Calculated properties

α-cristobalite SiO$_{2}$(101) slab with 4.9 single Si–OH groups per square nanometer of surface, reaction O-H* + Sn(OMe)4 → O-Sn(OMe)3* + MeOH (first ligand exchange), calculated in a cell of 1.63 square nanometers / r²SCAN+rVV10 / H-O distance at the transition state (a bond that the reaction forms) 1.26 Å / Sn-O distance at the transition state (a bond that the reaction forms) 2.17 Å / O-H distance at the transition state (a bond that the reaction breaks) 1.18 Å / Sn-O distance at the transition state (a bond that the reaction breaks) 2.13 Å / lower bound on the transition state's imaginary frequency 799 cm-1
OH-terminated α-Al$_{2}$O$_{3}$(0001) with a bridging-OH coverage of 15.3 per nm², reaction O-Al(OiPr)2* + H2O → O-Al(OH)(OiPr)* + iPrOH (co-reactant's ligand exchange; following O-H* + Al(OiPr)3 → O-Al(OiPr)2* + iPrOH; the grafted Al is bonded to one O and two OH of the surface), cell cross-section 1.37 nm² parallel to the surface / r²SCAN+rVV10 / H-O distance at the transition state (a bond that the reaction forms) 1.16 Å / Al-O distance at the transition state (a bond that the reaction forms) 1.93 Å / O-H distance at the transition state (a bond that the reaction breaks) 1.27 Å / Al-O distance at the transition state (a bond that the reaction breaks) 2.05 Å / lower bound on the transition state's imaginary frequency 604 cm-1